Re(0001) whose terrace holds 5.7 Cl atoms per nm², etch step *ReO3 + *Cl → ReO3Cl(g) (the Re is an adatom, and takes Cl from the terrace), 1.05 nm² surface cell
functional: r2SCAN+rVV10
Re-Cl separation at the saddle point (bond formed in the reaction): 2.39 Å
Re–Cl separation at the saddle point (shortest of 3 bonds broken in the reaction): 3.52 Å
length of the longest of 3 scissile Re-Cl bonds in the transition-state geometry: 4.82 Å
lower bound on ν‡, the imaginary frequency at the saddle point: 61 cm-1